DFT results

MS2 run on Au2CuSn in P-6m2 (remark: doubtful: it includes the strain energy of another functional's geometry) finished: heat of formation = 0.0 eV atom⁻¹
GGA-PBE run on ordered In0.5Al0.5P in P3m1 (remark: without LO-TO splitting) finished: ω_max(Γ) = 422 cm⁻¹
revPBE run on Ba2MnCoO6 in P4/mmm (remark: doubtful: it includes the strain energy of another functional's geometry) finished: heat of formation = -1.9 eV atom⁻¹
GGA-PBEsol run on InGaO3 in R-3, +1.6% equibiaxial strain in (0001) finished: CBM effective mass = 0.17 m0
GGA-PBEsol run on HfTi3N4 in Cmmm, +1% biaxial strain in the (100) plane finished: D(E) averaged from about 0.2 eV below to about 0.2 eV above EF = 0.408 states/eV per atom, E(ε) − E(0) = 3.472 meV atom⁻¹, average in-plane stress (tensile positive) = 5.727 GPa
DFT-LDA run on Y3ScHg4 in Im-3m finished: volume = 23 Å³/atom
RPBE run on Ga in Cmce, -1.2% biaxial strain in the (001) plane finished: lowest optical-branch frequency at the BZ center (negative for an imaginary mode) = 53.14 cm⁻¹
HSE run on ferroelectric LiNbO3 in R3c, -0.75% biaxial strain in the (0001) plane finished: computed band gap = 4.9 eV [lab value: unstrained LiNbO3 (R3c): optical gap = 3.7 eV (single crystal)]